1. tetragonal Ir4TaSb (I4/mmm, no. 139): r2SCAN meta-GGA volume 17.9 A^3/atom